Simulation summary

According to harmonic transition-state theory on RPBE//rev-vdW-DF2, the reaction Co(EtCp)* + O* → Co(cyclo[C(CHCH3)CHCHCHCH])* + OH* on Co(0001) (remark: an adsorbate's ring lies on the surface, and has nearly left its metal) has a log10 of the site-normalized backward rate constant in s⁻¹ at unit coverages, 300 °C of 13.1.
At the r²SCAN+rVV10 level, the reaction Si-O + HBr → Si-Br + H-O of one molecule with one Si-O bond in fluorosilicate glass (SiOF) with 7% F (modelled as Si36F8O68) (at one 1.62 Å bond picked as typical, with the attacked Si bonded to 4 O, and the leaving O to 2 Si at an angle of 142° to the bond) (remark: the glass is a bond-switching model) shows a calculated E_LUMO − E_HOMO at Γ for the starting cell without the molecule of 6.45 eV, a calculated supercell band gap at Γ with the unreacted molecule nearby of 5.45 eV and a calculated E_g(Γ) of the product cell of 5.70 eV.
At the r²SCAN+rVV10 level, the reaction P=O + HCl → P(Cl)-OH of one molecule with one P=O bond in phosphosilicate glass (PSG) with P:Si = 1:8 (Si₃₂P₄O₇₄ model) (at one 1.45 Å bond picked as typical, with the attacked P bonded to O at 1.45, O at 1.57, O at 1.57 and O at 1.58 Å, and the double bond's O to 1 P, in the product) (remark: the glass is a bond-switching model) shows a length from the attacked P to the double bond's O of 1.59 Å, a distance from the molecule-derived Cl to the attacked P site of 2.22 Å, a distance between the attacking molecule's chlorine and the transferring hydrogen of 3.55 Å and a double-bond O···transferred H distance of 0.98 Å.
According to r2SCAN meta-GGA, an O atom (bonded to 2 Ga and 1 Zn; 3.45 Å from the defect) at an O vacancy holding one H (charge -1; as H on metal; the missing O was bonded to 3 Ga; nearest metals Ga at 1.6 Å, Ga at 1.7 Å, Ga at 2.2 Å, Ga at 3.2 Å and Ga at 3.3 Å) in amorphous Ga-Zn mixed oxide with a molar Ga-to-Zn ratio of 5:1 (remark: not checked against measurements; a learned potential made the glass; metals trap two of the electrons; without the cell's charged background, about 0.2 eV higher per unit of positive charge; with the core hole its sign may differ) has a ΔE_B(O 1s, initial state) with respect to the pristine-film O average of -0.31 eV and an initial-state ΔBE(O 1s) vs. the same atom without the defect of 0.01 eV.
At the r2SCAN meta-GGA level, V_O defect in the interface region of a-ZrO₂ on a-SiO₂ (0.3 Å into the a-ZrO₂ from interface 1) (remark: one site in one model; shallow levels aren't counted; a lower structure may be missing) shows a most stable defect charge state with the Fermi energy at the amorphous ZrO₂ valence-band edge of 2 e and an equilibrium defect charge in the n-type limit, E_F = E_C of amorphous ZrO₂ of 0.00 e.
According to rev-vdW-DF2 with HSE06 band edges, a Ga dopant on a Sb site (GaSb) in stibnite antimony trisulfide (4c Wyckoff site, 5 S neighbors at an average of 2.70 Å, chemical potentials referenced to the elemental phases (Δμ_i = 0)) (remark: not checked against measurements) has a formation energy with the Fermi level at midgap of -0.27 eV and a favoured charge state with the Fermi energy at the middle of the band gap of 0.00 e.
At the HSE06 on r²SCAN geometries level, a Ga atom (bonded to 4 O; 3.56 Å from the defect) at an O vacancy with one H 2.5 Å away (charge +1; as H on metal; the missing O was bonded to 3 Ga; the metals nearest to the vacant site are Ga at 1.8 Å, Ga at 2.2 Å, Ga at 2.3 Å, Zn at 2.8 Å and Ga at 3.1 Å) in amorphous In-Ga-Zn oxide (In:Ga:Zn = 1:4:1) (remark: such values missed their lab check; a learned potential made the glass; the sign means little, as η is near 1) shows a quadrupole interaction constant C_Q of the ⁷¹Ga nucleus of -14.9 MHz.
At the r²SCAN-D4//ωB97X-D3(BJ) level, the gas-phase dissociative ionization e⁻ + BH(tBu)2 → B(tBu)2⁺ + H + 2 e⁻ (remark: not checked against measurements) shows a thermodynamic energy threshold E_thr at 0 K of 9.73 eV.
According to HSE06 hybrid DFT, Hf₀.₅Zr₀.₅O₂:(Al,H) in the polar Pca2₁ phase, 3.12% cation-site Al and 1.56% anion-site H (unstressed, disorder represented by a single Zr₁₆Hf₁₅AlO₆₃H quasirandom cell) (remark: not checked against measurements) has an a-axis lattice constant of 5.255 Å, a b-axis lattice constant of 5.032 Å and a lattice parameter c of 5.055 Å.
At the ωB97M-V/C-PCM//B3LYP-D4 level, the aqueous-phase reaction of Si(OCH₃)(OSiH₃)₃ with H₃PO₄ to form Si(OCH₃)(OSiH₃)₂(OP(O)(OH)₂) and SiH₃(OH) (solutes in molecular (undissociated) form, 1 M in pure water, implicit solvation only) (remark: checked against only a few measurements) shows a change in Gibbs energy on reaction at 25 °C of 10.0 kJ/mol.
According to r²SCAN+rVV10 on rev-vdW-DF2 geometries, an ordered monolayer of the phosphonic acid C11H23O3P (R-PO(OH)2 → RPO3H* + H*, R = undec-10-enyl, H* on a surface anion) on bare AlN(10-10) (4.32 molecules per nm², 2 per cell) (remark: this kind of calculation missed its lab check; such changes were mostly too negative; protons moved, so the layer isn't quite the equation's product; the molecules pull a cation off the surface, and may etch it) has a work function shift ΔΦ on coating (vacuum-level step, excluding band bending) of -0.92 eV.
At the r2SCAN meta-GGA level, Os migration by the interstitial mechanism in ZrSi2 (Cmcm) (axes c < a < b) shows a Bader charge of Os in the lowest-energy configuration of -2.79 e, a magnetic moment of Os in the lowest-energy state of 0 μ_B, a ground-state relaxation volume of 18.9 Å3, a nearest osmium-silicon separation in the lowest-energy state of 2.31 Å and a nearest osmium-zirconium separation in the lowest-energy state of 2.94 Å.
According to r²SCAN+rVV10//rev-vdW-DF2, the Langmuir-Hinshelwood step hfac* + H₂O* → Hhfac* + OH* on Ir(100) (Hhfac: hexafluoroacetylacetone (enol), hfac: hexafluoroacetylacetonate) (remark: not checked against measurements) has a reaction energy with each species adsorbed separately of -0.37 eV.
At the r²SCAN-D4//ωB97X-D3(BJ) level, the reactant complex of the gas-phase abstraction Rh(EtCp)(CO)2 + NH2 → Rh(cyclo[C(CHCH3)CHCHCHCH])(CO)2 + NH3 (doublet) (remark: not checked against measurements) shows a ΔH(298 K) relative to separated reactants of -21.5 kJ/mol.
According to transition-state theory on HSE06-D3(BJ)//r²SCAN+rVV10, the etch step PF3(g) → F (on 1 Al) + PF2 (on 1 O) (PF3 breaking its P-F bond) on clean a-Al₂O₃ surface (simulation cell of 1.11 nm²) (remark: not checked against measurements; one patch of a glass that a learned potential made) has a log₁₀ of the barrier-crossing rate (s⁻¹ per free site) from the gas phase at 600 °C and 1 Torr of 4.4, a log10 of the rate constant in s⁻¹ for reaction from the adsorbed state at 25 °C of 11.1, a log10 of the rate constant in s⁻¹ for reaction from the adsorbed state at 250 °C of 11.7 and a log10 of the rate constant in s⁻¹ for reaction from the adsorbed state at 600 °C of 12.1.
At the r2SCAN meta-GGA level, the Ni-B pair (Ni on Cu's site and interstitial B) in Cu (Fm-3m) (108-site supercell) (remark: not checked against measurements; the lone B has another site of nearly the same energy) shows an E_bind for the most energetically favourable geometry found (positive if bound) of 0.467 eV.
According to ωB97X-D3(BJ), the transition state of the gas-phase addition MoO2Cl2 + SiCl(CH3)3 → MoO(Si(CH3)3(O))Cl3 (along the singlet reaction coordinate) has an imaginary frequency magnitude of 193 cm⁻¹ and a sum of Hirshfeld charges on the atoms of the first reactant of -0.07 e.
According to PBEsol on HSE06 geometries, Co at an interstitial site (Coᵢ) in zinc-blende Si₀.₅Ge₀.₅ (an ordered alloy, charge 0, spin 3/2, about Td symmetry, nucleus: Si with 4 Ge at 2.40 Å, 9.9 Å from the atom with the most spin, mean of 12 alike) (remark: not a gapped ground state in this method) has a ∫(ρ↑ − ρ↓) dV over the atom's Voronoi cell of 0.007 electrons.
At the r²SCAN+rVV10 level, a bilayer of GaSe-type In2SSe (S-In-In-Se from the bottom) on InSe in AbbA BaaB stacking (sites lettered from the bottom, anions in capitals, strained to a common lattice) (remark: not checked against measurements) shows an interlayer spacing d (between the facing atomic planes) of 3.095 Å, an electrostatic potential step Δφ across the slab (vacuum above minus below) of 113.4 mV, an interlayer shear phonon frequency with the layers treated as rigid of 13.1 cm⁻¹, a rigid-layer breathing mode frequency of 24.6 cm⁻¹ and a 2D electron density lost by the bottom layer to the top layer of 1.32 ×10¹² cm⁻².
According to r2SCAN meta-GGA, an O atom (bonded to 2 In and 1 Ga at 1.78 to 2.13 Å) in amorphous In-Ga-Zn oxide (In:Ga:Zn = 1:3:2) (defect-free, quenched sample 8) (remark: such values missed their lab check; a learned potential made the glass) has a NQCC C_Q for ¹⁷O of 5.76 MHz and a η (EFG) of 0.42.
According to optB88-vdW//rev-vdW-DF2, I loss from NbI₅* to give NbI₄* and I* on the Si-terminated (101̄2) facet of NbSi₂ already carrying 13.7 Si adatoms per nm² (in-plane cell area 1.53 nm²) (remark: the same calculation in rev-vdW-DF2 missed its lab check on clean surfaces' barriers; the layer has a lower arrangement that the search missed; the barrier may be too high, as the path starts above the reactants' lowest state; no saddle was found on the path) has a top of the proposed energy profile, with the gas-phase reactant as the zero of energy of -2.36 eV and a shift in the gas-referenced energy maximum of the proposed path relative to the clean surface of 0.88 eV.
According to harmonic transition-state theory on optB88-vdW//rev-vdW-DF2, the reaction chd* → cyclo[CH2CHCHCHCHCH]* + H* on Rh(111) precovered with 1.9 (Cp) per nm² (1.57 nm² cell, chd: 1,3-cyclohexadiene) (remark: the same calculation in rev-vdW-DF2 missed its lab check on clean surfaces' barriers; may be too fast, as any rise to the separated fragments isn't counted) has a log10 of the rate constant of the forward reaction in s⁻¹ at 200 °C of 9.1, a log10 of the rate constant of the forward reaction in s⁻¹ at 300 °C of 9.8 and a log10 of the rate constant of the forward reaction in s⁻¹ at 400 °C of 10.3.
According to r2SCAN meta-GGA, cleavage through a sheet of F on N sites in the (10-10) plane of TaN (P-6m2) (WC-type structure, 2.95 F per nm² or 1 per 4 primitive cells of the plane, neutral cell, cut between atomic planes 1.70 Å apart, with N outermost on one side and Ta on the other) (remark: not checked against measurements; r2SCAN probably overstates the clean faces' magnetism; the clean faces are a reconstruction, which may need heat to form) has an E_seg per F atom (bulk → relaxed cleavage surface, negative values weaken cohesion) of -4.85 eV, a change in relaxed work of separation ΔW_sep/W_sep,0 relative to the pure crystal of -55.0 % and a relaxed W_sep (total for the two surfaces) of 1.875 J/m2.
According to r²SCAN+rVV10//rev-vdW-DF2, CH₂ adsorbate on Ru(0001) predosed with 0.6 p-cymene per square nanometre (1.59 nm² cell, cymene: p-cymene) (remark: the same calculation in rev-vdW-DF2 missed its lab check on clean surfaces) has a formation energy relative to CH₄(g) and H₂(g) of 0.45 eV.